First-principles data

formula, symmetry, case, theory, remark, result, measured
Rb2GeF4Br2, I4/mmm, -, r2SCAN+SOC, -, volume 25.0 Å³ per atom, -
NaGeP, P3m1, -, GGA-PBEsol, -, lowest optical phonon at the zone centre (negative if imaginary) 94.85 cm⁻¹; mean electronic relative permittivity 10.81; mean lattice thermal conductivity at 300 K 5.177 W/(m K); lattice thermal conductivity across the c axis at 300 K 6.683 W/(m K); lattice thermal conductivity along the c axis at 300 K 2.166 W/(m K); mean lattice thermal conductivity at 300 K with a single isotope of each element 5.400 W/(m K), -
B2PSb, R3m, +1% uniaxial strain along [11-20], M11-L, -, computed smallest direct gap 0.974 eV, -
Ca2CuIn, P4/mmm, -, r²SCAN, -, computed band gap 0.00 eV, -
epsilon-Cu3Sn, Pmmn, -, optB86b-vdW, doubtful: it includes the strain energy of another functional's geometry, formation energy -0.01 eV per atom, "formation enthalpy -32.8 kJ/mol, or -0.085 eV/atom (orthorhombic Cu3Ti type)"
zirconium monotelluride, P4/nmm, (001) plane strained biaxially by -2.4%, rVV10, without LO-TO splitting, highest zone-center phonon frequency 199 cm⁻¹, -
Ba2CuPtGe6, Amm2, -, GGA-PBEsol, without LO-TO splitting, highest zone-center phonon frequency 220 cm⁻¹, -
In2AlPTe3, Cm, -, HSE, doubtful, hole mass (harmonic mean over directions) 0.342 m_e, -